Calculated properties

When monoclinic CoGe (space group #12) is calculated with DFT-PBEsol (remark: not checked against measurements), the λ is 0.291, the xx component of the transport electron-phonon coupling constant λtr (along a) is 0.288, the λtr,yy (along b) is 0.247, the zz component of the transport electron-phonon coupling constant λtr is 0.345 and the ωln (log-averaged phonon frequency) is 17.4 meV.

When YCoSi₂ (space group #63) is calculated with r2SCAN + spin-orbit coupling (remark: not checked against measurements), the λ is 0.474, the λtr along the a axis is 0.482, the transport e-ph coupling strength in the b direction, λtr,b is 0.525, the transport electron-phonon coupling constant λtr along c is 0.480 and the ωln (log-averaged phonon frequency) is 19.2 meV.